DFT results

crystal, symmetry, case, theory, remark, result
ordered Hf0.5Zr0.5O2, "Pc, no. 7", "Sr-vacancy pair (Sr_Hf–Vac_O), polar orthorhombic phase, Hf and Zr in alternate (001) planes, charge 0, on the O site with 2 Hf at 2.04 to 2.13 Å and 1 Zr at 2.17 Å, atom: Sr with 7 O at 2.32 to 2.81 Å, part of the defect", r²SCAN ΔSCF, "such values missed their lab check, which had only other elements", "ΔEB(Sr 3d) relative to Sr_Hf (q = -2) 1.37 eV; Sr 3d BE shift due to initial-state effects, relative to the Sr-on-Hf defect at q = -2 1.36 eV; final-state relaxation contribution to the Sr 3d BE shift (reference: Sr on the Hf sublattice at charge -2) 0.01 eV"
rhombohedral LaAlO3, R-3c, "Hf on Al's site next to Sr on La's site, charge 0, atom: Sr with 12 O at 2.54 to 3.00 Å and 2 Al at 3.18 to 3.24 Å, part of the defect", r²SCAN ΔSCF, "such values missed their lab check, which had only other elements", "ΔEB(Sr 3d) relative to Sr_La (q = -1) 0.22 eV; Sr 3d BE shift due to initial-state effects, relative to the Sr-on-La defect at q = -1 0.22 eV; final-state relaxation contribution to the Sr 3d BE shift (reference: Sr on the La sublattice at charge -1) 0.00 eV"